gaseous MoSCl3⁻, triplet, anion of: trichlorosulfidomolybdenum by B2GP-PLYP-D3(BJ)//ωB97X-D3(BJ) (remark: the singlet is spin-contaminated, so the true gap is probably about twice this) -> electronic energy of the singlet state with respect to the triplet state 0.31 eV
gaseous PdCl⁺, triplet, cation of: palladium monochloride by ωB97M-V//ωB97X-D3(BJ) (remark: the singlet is spin-contaminated, so the true gap is probably about twice this) -> electronic energy of the singlet state with respect to the triplet state 0.17 eV
gaseous Te2, name: ditellurium by ωB97M-V//ωB97X-D3(BJ) (remark: the singlet is spin-contaminated, so the true gap is probably about twice this) -> electronic energy of the singlet state with respect to the triplet state 0.19 eV
gaseous WF2(NH2)⁻, triplet, anion of: amidodifluorotungsten by PBE0-D3(BJ)//ωB97X-D3(BJ) (remark: the singlet is spin-contaminated, so the true gap may differ much) -> electronic energy of the singlet state with respect to the triplet state 0.24 eV
gaseous ZrCl2I⁻, triplet, anion of: dichloroiodozirconium by r2SCAN-D4//ωB97X-D3(BJ) (remark: the singlet is spin-contaminated, so the true gap may differ much; a ground state's spin is unsure) -> electronic energy of the singlet state with respect to the triplet state 0.10 eV
gaseous Mn(CO)3⁻, triplet, anion of: tricarbonylmanganese by PBE0-D3(BJ)//ωB97X-D3(BJ) (remark: the singlet is spin-contaminated, so the true gap may differ much; a ground state's spin is unsure) -> electronic energy of the singlet state with respect to the triplet state 0.38 eV
gaseous MoF2(OH)⁺, triplet, cation of: difluoro(hydroxo)molybdenum by r2SCAN-D4//ωB97X-D3(BJ) (remark: the singlet is spin-contaminated, so the true gap is probably about twice this) -> electronic energy of the singlet state with respect to the triplet state 0.26 eV
gaseous MoOCl(OH), name: chloro(hydroxo)oxomolybdenum by r2SCAN-D4//ωB97X-D3(BJ) (remark: the singlet is spin-contaminated, so the true gap may differ much) -> electronic energy of the singlet state with respect to the triplet state 0.16 eV